First-principles data

With r2SCAN, we obtain for HfPtGe2 [Pmn21] (under biaxial strain of +1% in the (001) plane) an a-axis length of 3.842 Å, a lattice parameter b of 5.859 Å, a unit cell dimension c of 6.395 Å, a ρ of 11.97 g/cm^3, a mean nearest-neighbour distance of 2.623 Å and a minimum distance from Ge to its nearest neighbors of 2.583 Å. Calculations on HfMo3N4 [P-3m1] with r2SCAN yield an a-axis length of 2.902 Å, a unit cell dimension c of 11.44 Å, a ρ of 10.40 g/cm^3, a mean nearest-neighbour distance of 2.195 Å, a minimum distance from Mo to its nearest neighbors of 2.181 Å and a longest Mo–X distance (X = first-shell neighbor) of 2.196 Å. With PBEsol, we obtain for Co4Pd3Ni [Amm2] (under biaxial strain of -1% in the (001) plane) an a-axis length of 2.582 Å, a lattice parameter b of 14.20 Å, a unit cell dimension c of 5.233 Å, a ρ of 10.62 g/cm^3, a mean nearest-neighbour distance of 2.482 Å and a minimum distance from Pd to its nearest neighbors of 2.455 Å. Calculations on Sr4Co3F14 [P-62m] with PBE+U yield an a-axis length of 6.944 Å and a unit cell dimension c of 7.139 Å. Calculations on HfZrSe3S3 [Pm] with PBE+D3(BJ) yield an a-axis length of 5.237 Å, a lattice parameter b of 3.647 Å, a unit cell dimension c of 9.091 Å, a ρ of 5.809 g/cm^3, a mean nearest-neighbour distance of 2.443 Å and a conventional unit-cell parameter β of 97.13 deg. Calculations on FeIr2In7 [Fmm2] with PBE yield an a-axis length of 9.638 Å, a lattice parameter b of 13.40 Å and a unit cell dimension c of 13.37 Å. Calculations on ZrTa7C8 [P2/m] (at 2.5 GPa) with r2SCAN yield an a-axis length of 5.490 Å, a lattice parameter b of 3.171 Å, a unit cell dimension c of 10.51 Å, a ρ of 13.40 g/cm^3, a mean nearest-neighbour distance of 2.229 Å and a minimum distance from Ta to its nearest neighbors of 2.210 Å. With PBEsol, we obtain for Tl2ClBr [R-3m] an a-axis length of 4.559 Å, a unit cell dimension c of 22.28 Å, a ρ of 6.510 g/cm^3 and a mean nearest-neighbour distance of 3.197 Å.